{"formula": "orthorhombic ordered Sn₀.₅Ge₀.₅N", "sg": "Ima2", "case": "(010)-plane biaxial strain: +3%, cell clamped out of plane", "xc": "PET-OMat-S (machine-learned potential)", "energy relative to the unstrained structure [meV per atom]": 18.84, "mean biaxial stress (tension positive) [GPa]": 6.586}
{"formula": "rhombohedral Al₃O₆Y", "sg": "R3", "case": "under uniaxial strain of +2.4% in the [0001] direction, other dimensions fixed", "xc": "r2SCAN meta-GGA", "energy relative to the unstrained structure [meV per atom]": 5.258, "uniaxial stress (tension positive) [GPa]": 7.676}
{"formula": "monoclinic Ge₂N₄Si", "sg": "P2₁/m", "case": "+1.5% isotropic strain within the (001) plane", "xc": "DFT-LDA", "energy relative to the unstrained structure [meV per atom]": 6.269, "mean biaxial stress (tension positive) [GPa]": 5.845}
{"formula": "rhombohedral PbSSeSn", "sg": "R3m", "case": "(0001)-plane biaxial strain: +1.6%, cell clamped out of plane", "xc": "DFT (PBEsol)", "energy relative to the unstrained structure [meV per atom]": 4.800, "mean biaxial stress (tension positive) [GPa]": 1.913}
{"formula": "Y3Sc2InN6", "sg": "Cm", "case": "-1% biaxial strain in the (001) plane", "xc": "SevenNet-l3i5 (machine-learned potential)", "energy relative to the unstrained structure [meV per atom]": 2.893, "mean biaxial stress (tension positive) [GPa]": -3.469}
{"formula": "NbSSe", "case": "sheet, +3% biaxial strain in its plane", "xc": "PET-OMat-S (machine-learned potential)", "energy relative to the unstrained structure [meV per atom]": 20.63, "mean in-plane stress (σxx + σyy)/2 (negative in compression) [N/m]": 3.132}
{"formula": "cubic Al₂FeO₄", "sg": "Fd3̄m", "case": "under uniaxial strain of -1% in the [110] direction", "xc": "MACE-MPA-0 (machine-learned potential)", "energy relative to the unstrained structure [meV per atom]": 0.612, "uniaxial stress (tension positive) [GPa]": -1.970}
{"formula": "K4ZnCSe", "sg": "R3m", "case": "-1% biaxial strain in the (0001) plane", "xc": "PET-OMat-S (machine-learned potential)", "energy relative to the unstrained structure [meV per atom]": 0.742, "mean biaxial stress (tension positive) [GPa]": -0.369}
{"formula": "trigonal AgAsClIn", "sg": "P3m1", "case": "+1% isotropic strain within the (0001) plane", "xc": "PET-MAD-S 1.6 (machine-learned potential)", "energy relative to the unstrained structure [meV per atom]": 1.322, "mean biaxial stress (tension positive) [GPa]": 0.753}
{"formula": "monoclinic Mo₄S₄SeTe₃", "sg": "Pm", "case": "+0.5% isotropic strain within the (001) plane", "xc": "PET-OMat-S+D3(BJ) (machine-learned potential)", "energy relative to the unstrained structure [meV per atom]": 0.673, "mean biaxial stress (tension positive) [GPa]": 1.016}
{"formula": "W2SSe3", "sg": "C2/m", "case": "+1% biaxial strain in the (100) plane", "xc": "PBE+D3(BJ)", "energy relative to the unstrained structure [meV per atom]": 2.722, "mean biaxial stress (tension positive) [GPa]": 2.400}
{"formula": "orthorhombic As₄In₆NP", "sg": "Pmm2", "case": "(001)-plane biaxial strain: +2.4%, cell clamped out of plane", "xc": "DFT (PBE)", "energy relative to the unstrained structure [meV per atom]": 11.18, "mean biaxial stress (tension positive) [GPa]": 2.647}